When the point defect Al_Fe[0] in Al₂Fe [Fd3̄m] (24-atom cell, Al-rich) is calculated with hybrid DFT (HSE06) (remark: doubtful: it includes the strain energy of another functional's geometry), the formation energy is -0.01 eV.
When a neutral Mg interstitial in MgPd5Bi [P4/mmm] (28-atom cell, from the pure elements) is calculated with DFT (r2SCAN), the formation energy is -1.51 eV.
When the point defect V_Mg[0] (site 4 of 7) in SnNiMg₁₄ [Amm2] (32-atom cell, from the pure elements) is calculated with LAK (remark: doubtful: it includes the strain energy of another functional's geometry), the formation energy is 1.00 eV.
When the point defect V_Se[0] (site 1 of 5) in Ga₅In₃Se₅S₃ [P3m1] (64-atom cell, from the pure elements) is calculated with TM (remark: doubtful: it includes the strain energy of another functional's geometry), the formation energy is 3.10 eV.